Computed values

With r2SCAN+rVV10, we obtain for CoAg (P-6m2) a net moment of 0.9 μB per atom.
Calculations on orthorhombic Ir2Co3 (No. 71) (-2.25% isotropic strain within the (001) plane) with r2SCAN meta-GGA yield a net moment of 1.2 μB per atom.
With DFT (PBE), we obtain for a sheet of MnGaAlS4 (uniaxially strained in-plane by +3%, normal to a shortest lattice vector) a net moment of 0.6 μB per atom.
Calculations on cubic AuMn (No. 221) with MS2 (remark: not the ground state) yield a net moment of 2.2 μB per atom.
With r2SCAN meta-GGA, we obtain for Sr2HfRuO6 (I4/m) (-1% biaxial strain in the (001) plane) a net moment of 0.2 μB per atom.
Calculations on NiBrI (R3m) (+4.5% biaxial strain in the (0001) plane, other dimensions held) with vdW-DF-C09 yield a net moment of 0.0 μB per atom.
Calculations on HfCrN2 (P3m1) (on the lattice of HfWN2) with r2SCAN meta-GGA yield a net moment of 0.8 μB per atom.
Calculations on a sheet of FeI2 (-2.4% biaxial strain in its plane) with HSE03 yield a net moment of 1.3 μB per atom.
With DFT (PBE), we obtain for Cu2FeSn (Amm2) (at 4 GPa) a net moment of 0.5 μB per atom.
With DFT (PBE), we obtain for monoclinic Mg8Cr2Ir15 (No. 12) a net moment of 0.0 μB per atom.
With DFT-LDA, we obtain for orthorhombic Fe2PtPd2Ni3 (No. 25) a net moment of 1.2 μB per atom.
Calculations on monoclinic K2FeCoSe4 (No. 5) with DFT (PBE) yield a net moment of 0.1 μB per atom.